Calculations on the Si-O pair (Si_B–O_N) in boron nitride (F-43m, #216) (charge state 0, Cs symmetry) with RPBE at r2SCAN's lattice yield a mean distance from O to 2 B neighbours (for the defect's O) of 1.439 Å and a bond length Si-O (at the defect) of 1.690 Å.